Simulation summary

compound, functional, remark, result
Pb(111) on N-ended Ta2N(11−21) (ε-Fe2N structure), r²SCAN+rVV10, -, work of separation 0.940 J m-2; work of adhesion (capped at twice the metal surface energy) 0.931 J m-2; equilibrium contact angle 0 deg; separation between the metal and substrate slabs 2.08 Å
"Fm-3m Ag(110) on I4/mmm Ca4P2O(110), fit 3", r²SCAN+rVV10, this method failed a lab check: work of separation, work of separation 1.24 J m-2
P-3m1 Co2AlSi2(0001) on Fm-3m InTe(111), r²SCAN+rVV10, -, work of separation 1.15 J m-2; minimum interfacial distance 2.61 Å; Φ(Co₂AlSi₂) − Φ(InTe) 0.869 eV
Bi(01-15) [R-3m]/BaHCl(001) [P4/nmm] junction, r²SCAN+rVV10, this method failed a lab check: work of separation, work of separation 0.236 J m-2